Within r2SCAN, Zn$_2$SbI (space group I$\bar{4}$2d) is found to have a crystallographic density D$_x$ of 5.08 g/cm3, an energy above the lowest-energy combination of other phases of 20 meV per atom and a cohesive energy of 1.97 eV/atom.
Within r2SCAN, ScTe$_3$ (space group P2$_1$/m) is found to have a crystallographic density D$_x$ of 5.69 g/cm3, an energy above the lowest-energy combination of other phases of 109 meV per atom, a cohesive energy of 3.50 eV/atom and a density of states at the Fermi energy of 0.29 per eV per atom.
ScPtAl (space group Pnma) was studied in r2SCAN, where its crystallographic density D$_x$ equals 8.46 g/cm3, its energy above the lowest-energy combination of other phases equals -94 meV per atom, its cohesive energy equals 5.67 eV/atom and its density of states at the Fermi energy equals 0.44 per eV per atom.
Ni$_2$Ge$_3$O$_8$ (space group R$\bar{3}$m) was studied in r²SCAN+U, where its crystallographic density D$_x$ equals 5.48 g/cm3 and its energy above the lowest-energy combination of other phases equals 103 meV per atom.
TiSnO$_3$ (space group I4) was studied in r2SCAN, where its crystallographic density D$_x$ equals 4.88 g/cm3, its energy above the lowest-energy combination of other phases equals 44 meV per atom and its cohesive energy equals 5.81 eV/atom.
Within r²SCAN+rVV10, Pd$_2$HfS$_6$ (space group P$\bar{3}$m1) is found to have a crystallographic density D$_x$ of 5.24 g/cm3, an energy above the lowest-energy combination of other phases of 88 meV per atom and a cohesive energy of 4.53 eV/atom.
Within r2SCAN, NaCoGeO$_4$ (space group P2$_1$/m) is found to have a crystallographic density D$_x$ of 4.69 g/cm3, an energy above the lowest-energy combination of other phases of -4 meV per atom and a cohesive energy of 4.73 eV/atom.
Within r2SCAN, Pt$_2$P$_2$HS$_2$Cl (space group Pc) is found to have a crystallographic density D$_x$ of 5.63 g/cm3, an energy above the lowest-energy combination of other phases of 14 meV per atom and a cohesive energy of 4.06 eV/atom.
Sr4Ta3VO12 (space group R-3) was studied in r2SCAN, where its crystallographic density D$_x$ equals 7.33 g/cm3, its energy above the lowest-energy combination of other phases equals 18 meV per atom, its cohesive energy equals 6.69 eV/atom and its density of states at the Fermi energy equals 0.11 per eV per atom.
Within r²SCAN+U, V2Mo2O11 (space group R-3m) is found to have a crystallographic density D$_x$ of 3.68 g/cm3 and an energy above the lowest-energy combination of other phases of 90 meV per atom.
CdIn$_2$SnP$_4$ (space group P$\bar{4}$2m) was studied in r²SCAN+rVV10, where its crystallographic density D$_x$ equals 4.79 g/cm3, its energy above the lowest-energy combination of other phases equals 13 meV per atom and its cohesive energy equals 3.28 eV/atom.
MgH$_2$ (space group Cmce) was studied in rev-vdW-DF2, where its crystallographic density D$_x$ equals 1.25 g/cm3 and its energy above the lowest-energy combination of other phases equals 75 meV per atom. Experiment gives MgH2 (tetragonal, P42/mnm) a density of 1.45 g/cm³ (298 K).